Simulation summary

crystal	case	theory	remark	calculated mean energy of the minority-spin Pb s level in the gap (above the valence band edge) [eV]	calculated bottom of the minority-spin Pb s level in the gap (above the valence band edge) [eV]	calculated top of the minority-spin Pb s level in the gap (above the valence band edge) [eV]	filling of the minority-spin Pb s level in the gap [%]	share on Pb of the minority-spin Pb s level in the gap [%]
InGaZnO4 (space group R3m) doped with 1.4×10²¹ cm⁻³ Pb on 11.1% of the In sites	crystal with Ga and Zn in separate layers, periodic array of neutral dopants, at the undoped r2SCAN lattice, no spin-orbit coupling	TASK on r2SCAN geometries	not checked against measurements	2.16	2.06	2.23	0.0	37